r²SCAN+rVV10 predicts that the interface between Pb(111) and Si-ended La2SiO5(010) (X1 oxyorthosilicate structure) (remark: this method failed a lab check: a work of adhesion's change between two substrates) has an interface separation energy of 0.440 J/m2, a work of adhesion (capped at twice the metal surface energy) of 0.442 J/m2 and an equilibrium contact angle of 92.9 °.
r²SCAN+rVV10 predicts that TmAu(110)/Ir(111) has a work of separation per unit area of 4.00 J/m2, a minimum interfacial distance of 2.58 Å and a V_CPD of -2.02 eV.
r²SCAN+rVV10 with HSE06 band edges gives t-ZrO2(001)/LiF(100), fit 2 an Ev(film) - Ev(substrate) of 1.86 eV and an Ec(film) - Ec(substrate) of -4.30 eV.
r²SCAN with HSE06 band edges predicts that ZnTe(001) covered by TiSi (remark: this method failed a lab check: a barrier's change between two contacts on one III–V crystal; this method failed a lab check: a barrier's change between two nitrides or other such compounds on Si or Ge) has an Ec − EF at the interface of 1.12 eV and an EF − Ev at the interface of 0.838 eV.
r²SCAN+rVV10 with HSE06 band edges predicts that LaSF(001)/Cu2O(110) has an Ev(film) - Ev(substrate) of -1.86 eV and an Ec(film) - Ec(substrate) of -1.46 eV.
r²SCAN+rVV10 predicts that Re(0001) on Mo2C(110) (ζ-Fe2N structure) has an interface separation energy of 4.63 J/m2, a work of adhesion (capped at twice the metal surface energy) of 4.63 J/m2, an equilibrium contact angle of 63.6 ° and a vertical distance across the interface of 1.84 Å.
r²SCAN+rVV10 with HSE06 band edges gives PtSe2/MoS2 bilayer an Ec(top layer) - Ec(bottom layer) of 0.0257 eV.
r²SCAN+rVV10 gives HfH2(101)/PtSb(10-10) a work of separation per unit area of 1.71 J/m2, a minimum interfacial distance of 2.51 Å and a V_CPD of -0.846 eV.
r²SCAN+rVV10 predicts that the interface between Ru(0001) and YTaO4(−111) (M′-fergusonite structure) (remark: this method failed a lab check: a work of adhesion's change between two substrates) has an interface separation energy of 1.25 J/m2, a work of adhesion (capped at twice the metal surface energy) of 1.25 J/m2 and an equilibrium contact angle of 128 °.
r²SCAN+rVV10 predicts that TaC(100)/NaHoS2(10-11) (remark: this method failed a lab check: work of separation) has a work of separation per unit area of 0.569 J/m2.
r²SCAN+rVV10 predicts that P42/mmc PtS(001) on Fm-3m MgO(100) has a work of separation per unit area of 0.350 J/m2, a minimum interfacial distance of 2.79 Å and an interfacial dipole of 0.207 eV.
r2SCAN meta-GGA predicts that Cu3Co on amorphous SiO2 (remark: a learned potential made the glass) has a metal gate effective work function of 4.13 eV, a Φm of the separated electrode of 4.32 eV and a work of separation with slabs frozen at the interface geometry of 0.529 J/m2.